Computed values

Cs2MoAs2 [R-3]
functional: r2SCAN
density: 4.96 g/cc
E_hull (compound itself excluded from the hull): 246 meV/atom
cohesive energy E_c: 2.82 eV atom⁻¹
density of states at the Fermi energy: 0.71 per eV per atom

Na2ZnSiTe4 [I-4]
functional: r2SCAN+rVV10
density: 4.23 g/cc
E_hull (compound itself excluded from the hull): 44 meV/atom
cohesive energy E_c: 2.94 eV atom⁻¹

Cd3PI3 [Pm]
functional: r2SCAN+rVV10
magnetization M: 0.00 μ_B/atom

Li2MgHgSb2 [I-42d]
functional: optB86b-vdW
magnetization M: 0.00 μ_B/atom

K2AgPdCl5 [P4/mmm]
functional: HSE06
E_form: -1.29 eV atom⁻¹

Cs2InBrF4 [P4/mmm]
functional: the Bethe-Salpeter equation (on r2SCAN's bands)
BSE binding energy of the lowest singlet exciton: 0.586 eV
E(first bright exciton) − E(S_1): 466 meV
singlet–triplet energy gap ΔE_ST: 2.2 meV

Po(SeO3)2 [P-3]
functional: r2SCAN+rVV10
magnetization M: 0.00 μ_B/atom

Li2BiInS4 [P2/c]
functional: HSE06 with spin-orbit coupling
calculated bandgap: 1.27 eV